| compound | space group | theory | Ni spin moment magnitude (with SOC) [μ_B] | Pu spin moment magnitude (with SOC) [μ_B] | net spin magnetic moment including spin–orbit interaction [μB per formula unit] |
|---|---|---|---|---|---|
| Na2NiPuO6 | P21/c, No. 14 | r2SCAN+U | 1.07 | 1.21 | 1.98 |